tetragonal ordered CdTe0.5Se0.25S0.25 (space group I-4, no. 82) was studied in derived from HSE06 and from an estimate of the branch point (r2SCAN), where its EBP − E_VBM (shifted) equals 1.264 eV.

anti-K2NiF4-type Ca4As2O was studied in derived from HSE06 and from an estimate of the branch point (r2SCAN+rVV10), where its EBP − E_VBM (shifted) equals 0.962 eV.